Computed values

compound  space group  case  method  remark  result
Ag7 Cd1 Ga7 S12 Te4 Zn1  P1  without spin polarization  DFT (r2SCAN)  -  density 5.08 g/cm³; cohesive energy 3.28 eV/atom
barium palladium tin selenide (BaPdSnSe4)  I4/mcm  -  DFT (r2SCAN)  -  density 5.17 g/cm³; energy above competing phases 25 meV/atom; cohesive energy 3.77 eV/atom
As17 Pt1 Si18 V18  P4mm  -  DFT (r2SCAN)  -  formation energy -0.44 eV/atom
N2 O3 Zr3  C2/c  -  DFT (r2SCAN)  -  density 5.03 g/cm³; energy above competing phases 59 meV/atom; cohesive energy 7.24 eV/atom
RuIr2Zn9  P63/mmc  (0001) surface  DFT (r2SCAN)  -  surface energy 1.04 J/m2
CeIn5(BO3)6  P-3  -  hybrid DFT (HSE06)  -  theoretical band gap 2.63 eV
yttrium copper tungsten oxide (Y11CuW12O48)  C2/m  -  r2SCAN+U  -  formation energy -2.80 eV/atom
titanium niobium boride (TiNb2B4)  Immm  -  DFT (r2SCAN)  -  shear modulus 226 GPa; Young's modulus 530 GPa
ScTiCo2Si2  P21/c  -  DFT (r2SCAN)  -  bulk modulus 146 GPa
lead niobium selenide (Pb6Nb5Se16)  Cm  without spin polarization  r2SCAN+rVV10  -  volume 24.8 Å³/atom
Ga1 Si4 Te1  R3m  (0001) slab  r2SCAN+D4  -  ionization potential 5.04 eV
La7YAl8O24  Pm-3m  -  hybrid DFT (HSE06)  -  formation energy -3.42 eV/atom
F48 Ge1 Hf1 Mg7 Sn7  R3  -  DFT (r2SCAN)  -  shear modulus 27 GPa; Young's modulus 55 GPa
sodium strontium niobium oxide (Na3Sr2NbO6)  Fddd  neutral niobium monovacancy  DFT (r2SCAN)  -  change of the net moment by a vacancy 3 μB
titanium osmium silicide (Ti2Os3Si)  Cmmm  -  DFT (r2SCAN)  -  bulk modulus 283 GPa
La2W2O9  Pbcn  (211) surface  DFT (r2SCAN)  perhaps lowered by a distortion  surface energy 0.86 J/m2